[PBEsol] tetragonal CrV4S4 (space group I4/m, tetragonal): enthalpy of formation = -1.0 eV/atom
[LDA] trigonal Cu5Ag4Co (space group P3m1, trigonal) (remark: doubtful: it includes the strain energy of another functional's geometry): enthalpy of formation = 0.2 eV/atom